1. La2TeSO2 in C2/m, 4 + 4 superlattice: r²SCAN (remark: doubtful) hole conductivity effective mass (directional harmonic mean) 0.356 m₀
2. Sr2Ag2Bi2Se3S3 in #2, (2,2) superlattice: r²SCAN (remark: doubtful) hole conductivity effective mass (directional harmonic mean) 1.309 m₀
3. PbO in #31: GLLB-SC hole conductivity effective mass (directional harmonic mean) 2.198 m₀
4. TaNbMn2Ni4 in #123, (1,1) superlattice: GGA-PBEsol density of states N(E) averaged over approximately EF ± 0.4 eV 0.802 states/eV per atom, spin polarization P close to the Fermi level -17.23 %, maximum spin magnetic moment on a single atom 2.094 Bohr magnetons
5. MnPtSe2S2 in #8, (1,1) superlattice: DFT-LDA (remark: doubtful: it relaxed to a cell whose proportions differ from the given one's by over 8%) net spin moment 0.40 μB per atom
6. PtNi4 in #87: PET-OMat-S (machine-learned potential) atomic volume 11.8 Å³/atom
7. Hg2SnGeAs4 in #82: GGA-PBEsol theoretical VBM–CBM gap 0.00 eV
8. TaRu2In in #225: r²SCAN atomic volume 15.8 Å³/atom
9. SrH2S2, sheet, two layers, parallel, H over S: HSE06+D3 VBM depth below vacuum 5.98 eV
10. HfTiPd6 in #123, (2,2) superlattice: PET-OMat-S (machine-learned potential) atomic volume 15.6 Å³/atom
11. LaAlTeSe in #6, (1,1) superlattice: PET-OMAD-S (machine-learned potential) VRH shear modulus G 24.68 GPa, E_VRH 64.09 GPa, maximum zone-centre phonon frequency ω_max of the modelled cell 270.2 cm^-1, polycrystalline Poisson's ratio ν (Hill average) 0.298, longitudinal acoustic velocity (polycrystalline average) 3.853 km/s, transverse elastic wave velocity in the polycrystal 2.065 km/s
12. YAsTe in #62: r2SCAN+rVV10 (remark: doubtful: it includes the strain energy of another functional's geometry) formation enthalpy -1.36 eV atom⁻¹
13. beta-Ti: GGA-PBEsol density of states N(E) averaged over approximately EF ± 0.4 eV 2.180 states/eV per atom
14. NaCaSb in #216: GGA-PBEsol formation enthalpy -0.76 eV atom⁻¹
15. TaNbN2 in Pmm2, 2 + 2 superlattice: GGA-PBEsol formation enthalpy -1.37 eV atom⁻¹
16. HfZrNi2Ge4 in #99: MACE-MPA-0 (machine-learned potential) formation enthalpy -0.56 eV atom⁻¹
17. SnGeTe2, sheet: rSCAN (remark: doubtful) electron affinity 4.40 eV
18. Zr8NiPtAlGa in #75, (2,2) superlattice: GGA-PBEsol density of states N(E) averaged over approximately EF ± 0.4 eV 1.244 states/eV per atom
19. CdHgP4 in #22: PET-OMAD-S (machine-learned potential) bulk modulus B0 49 GPa
20. MgHfZr in P2/m, 1 + 1 superlattice: HSE (remark: doubtful: it includes the strain energy of another functional's geometry) formation enthalpy 0.02 eV atom⁻¹
21. TaNbCo8Cu2 in #115, (1,1) superlattice: WC atomic volume 11.7 Å³/atom
22. Po3Bi2, sheet: HSEsol VBM depth below vacuum 5.24 eV
23. WIr2Ga in #123: PET-OMat-S (machine-learned potential) formation enthalpy -0.37 eV atom⁻¹
24. MoS2 in R-3m: r²SCAN density of states N(E) averaged over approximately EF ± 0.4 eV 0.438 states/eV per atom